Calculated properties

r2SCAN-D4//ωB97X-D3(BJ) predicts that the gas-phase dissociative electron attachment e⁻ + TeMe(CF3) → Te(CF3)⁻ + CH3 (remark: not checked against measurements) has a thermodynamic threshold (T = 0 K) of -0.39 eV.

B2GP-PLYP-D3(BJ)//ωB97X-D3(BJ) gives the gas-phase dissociative electron attachment e⁻ + GeMe3(NEtMe) → GeMe3⁻ + NEtMe (remark: not checked against measurements) a thermodynamic threshold (T = 0 K) of 2.09 eV.

B2GP-PLYP-D3(BJ)//ωB97X-D3(BJ) gives the SnBr2I⁻ + Br dissociation channel of electron attachment to an isolated SnBr3I molecule (remark: not checked against measurements) a thermodynamic threshold (T = 0 K) of -1.08 eV.

r2SCAN-D4//ωB97X-D3(BJ) predicts that the gas-phase dissociative electron attachment e⁻ + TeMe → Te + CH3⁻ (remark: not checked against measurements) has a thermodynamic threshold (T = 0 K) of 2.27 eV.

CCSD(T)//ωB97X-D3(BJ) predicts that the gas-phase dissociative ionization e⁻ + AlF3(NHMe2) → AlF3 + HNMe2⁺ + 2 e⁻ (remark: not checked against measurements) has a thermodynamic threshold (T = 0 K) of 10.23 eV.

PBE0-D3(BJ)//ωB97X-D3(BJ) predicts that the gas-phase dissociative ionization e⁻ + Ir(EtCp) → Ir + EtCp⁺ + 2 e⁻ (remark: not checked against measurements; includes a large, rough spin-orbit shift; a ground state's spin is unsure) has a thermodynamic threshold (T = 0 K) of 10.74 eV.

ωB97M-V//ωB97X-D3(BJ) gives the gas-phase ion-pair formation e⁻ + WOCl4 → WCl4⁺ + O⁻ + e⁻ (remark: not checked against measurements) a thermodynamic threshold (T = 0 K) of 12.60 eV.

r2SCAN-D4//ωB97X-D3(BJ) predicts that gas-phase Co(CO)2⁺ production via e⁻ + Co(SiH3)(CO)2 → Co(CO)2⁺ + SiH3 + 2e⁻ (remark: not checked against measurements; a ground state's spin is unsure) has a thermodynamic threshold (T = 0 K) of 9.13 eV.

PBE0-D3(BJ)//ωB97X-D3(BJ) gives the WCl4(OH2)⁻ + Cl dissociation channel of electron attachment to an isolated WCl5(OH2) molecule (remark: not checked against measurements) a thermodynamic threshold (T = 0 K) of 0.60 eV.

B2GP-PLYP-D3(BJ)//ωB97X-D3(BJ) gives the gas-phase dissociative electron attachment e⁻ + AlMe2(vinyl) → AlMe2 + C2H3⁻ (remark: not checked against measurements) a thermodynamic threshold (T = 0 K) of 3.30 eV.

CCSD(T)//ωB97X-D3(BJ) gives the gas-phase dissociative ionization e⁻ + MoCl(CO)2 → MoCl(CO)⁺ + CO + 2 e⁻ (remark: not checked against measurements; a ground state's spin is unsure) a thermodynamic threshold (T = 0 K) of 9.27 eV.

PBE0-D3(BJ)//ωB97X-D3(BJ) predicts that the gas-phase dissociative electron attachment e⁻ + ZnMe(NC4H8) → ZnMe⁻ + NC4H8 (ligand: pyrrolidino) (remark: not checked against measurements) has a thermodynamic threshold (T = 0 K) of 2.00 eV.